Computed values

Task: estimate the HISS result for a Ga dangling-bond site backed by three N and substituted with Mg, near the interface of SiO₂ on the polar orientations of Al₀.₂₅Ga₀.₇₅N (depth 0.6 Å in Al₀.₂₅Ga₀.₇₅N from interface 1 between metal-polar (0001) Al₀.₂₅Ga₀.₇₅N and SiO₂) (remark: one site in one model; includes a wider rearrangement of the stack; a broken-symmetry spin state; its depth differs with its charge; the same calculation in HSE06 missed its lab check).
Answer: energy of the +2/0 transition level relative to the valence-band edge of Al₀.₂₅Ga₀.₇₅N 0.43 eV

Task: estimate the DFT-r2SCAN result for Al-vacancy defect near the interface between Al₂O₃ and Al₀.₂₅Ga₀.₇₅N(0001) (0.8 Å into the Al₀.₂₅Ga₀.₇₅N from interface 1 (Ga-face (0001) Al₀.₂₅Ga₀.₇₅N against Al₂O₃), site bonded to 3 N + 1 O) (remark: one site in one model; a metastable level in HSE06; includes a wider rearrangement of the stack; not converged with the cell's size; the same calculation in HSE06 missed its lab check).
Answer: energy of the +2/-1 transition level relative to the valence-band edge of Al₀.₂₅Ga₀.₇₅N 1.13 eV

Q: What does TASK give for a Ga dangling-bond site backed by three N and substituted with Ge, near the interface of Si₃N₄ on the polar orientations of Al₀.₂₅Ga₀.₇₅N (depth 0.6 Å in Al₀.₂₅Ga₀.₇₅N from interface 1 between metal-polar (0001) Al₀.₂₅Ga₀.₇₅N and Si₃N₄) (remark: one site in one model; one charge is only metastable; the carrier is trapped on other atoms nearby; the same calculation in HSE06 missed its lab check)?
A: The energy of the 0/-1 transition level relative to the valence-band edge of Al₀.₂₅Ga₀.₇₅N is 3.80 eV and the energy of the -1/-2 transition level relative to the valence-band edge of Al₀.₂₅Ga₀.₇₅N is 4.07 eV.